DFT results

Within r2SCAN with HSE06 band edges, a Se monovacancy (V_Se) in chalcopyrite AgAlSe2 (at the defect's most favorable μ limit) is found to have a formation energy with Fermi level at valence band top (charge +2) of 0.50 eV, a formation energy with Fermi level at valence band top (charge +1) of 2.20 eV, a formation energy with Fermi level at valence band top (charge 0) of 2.05 eV, a formation energy with Fermi level at valence band top (charge -1) of 3.97 eV and a formation energy with Fermi level at valence band top (charge -2) of 6.48 eV.